According to DFT-r2SCAN, the Ti-decorated Σ13(510)/[001] STGB in bcc-Mo (dopant on Mo site, 3.95 dopant atoms/nm²) has a closest Ti-Mo approach of 2.93 Å, a d_min(Ti-Ti) of 3.15 Å, a net Bader charge of the Ti solute atom of 1.21 e and a grain boundary expansion relative to the clean boundary, measured along the boundary normal of 0.08 Å.